DFT results

With DD-PBE0 on HSE06 geometries, we obtain for a rhenium interstitial in Si-I (charge -1, spin 1, about Td symmetry, nucleus: Si with 4 Si at 2.31 to 2.39 Å and 1 Re at 2.46 Å, 2.46 Å from the atom with the most spin, mean of 4 alike) (remark: sensitive to the k-mesh; the isotropic part lacks core polarization) an A$_{iso}$(²⁹Si) of -5.81 MHz and a b(²⁹Si) (A∥ = a + 2b) of 4.26 MHz.
Calculations on a missing silicon atom in beta-SiC (3C polytype, charge -1, spin 3/2, about Td symmetry, nucleus: Si with 4 C at 1.89 Å, 3.46 Å from the atom with the most spin, mean of 12 alike) with r2SCAN on HSE06 geometries (remark: the isotropic part lacks core polarization) yield an A$_{iso}$(²⁹Si) of 0.47 MHz and a b(²⁹Si) (A∥ = a + 2b) of -0.16 MHz.
With HSE06, we obtain for Pt on Si's site in α-quartz SiO2 (P3221) (charge 0, spin 1, about C2 symmetry, nucleus: Si with 4 O at 1.61 to 1.63 Å, 3.17 Å from the atom with the most spin, mean of 2 alike) (remark: the isotropic part lacks core polarization) an A$_{iso}$(²⁹Si) of 5.25 MHz and a b(²⁹Si) (A∥ = a + 2b) of -0.33 MHz.
Calculations on a complex of a missing nitrogen atom and aluminum replacing silicon in sinoite (Si$_{2}$N$_{2}$O) (charge -1, spin 1/2, about C1 symmetry, nucleus: Si with 1 O at 1.63 Å and 3 N at 1.70 to 1.72 Å, 5.81 Å from the atom with the most spin) with PBEsol on HSE06 geometries (remark: the isotropic part lacks core polarization) yield an A$_{iso}$(²⁹Si) of -26.8 MHz and a b(²⁹Si) (A∥ = a + 2b) of -2.05 MHz.
With HSE06, we obtain for a complex of carbon replacing nitrogen and aluminum replacing silicon in beta-Si$_{3}$N$_{4}$ (charge +1, spin 1/2, on the N site with 3 Si at a mean 1.73 Å, about C1 symmetry, nucleus: Si with 4 N at 1.70 to 1.90 Å, 2.72 Å from the atom with the most spin) (remark: the isotropic part lacks core polarization) an A$_{iso}$(²⁹Si) of -15.1 MHz and a b(²⁹Si) (A∥ = a + 2b) of -1.95 MHz.
With r2SCAN on HSE06 geometries, we obtain for a complex of a fluorine interstitial and a missing germanium atom in zinc-blende SiGe (an ordered alloy, charge -1, spin 1, about Cs symmetry, nucleus: Si with 4 Ge at 2.40 to 2.42 Å, 2.42 Å from the atom with the most spin, mean of 2 alike, the lower in isotropic coupling's size of 2 such) (remark: the isotropic part lacks core polarization) an A$_{iso}$(²⁹Si) of -12.6 MHz and a b(²⁹Si) (A∥ = a + 2b) of -2.58 MHz.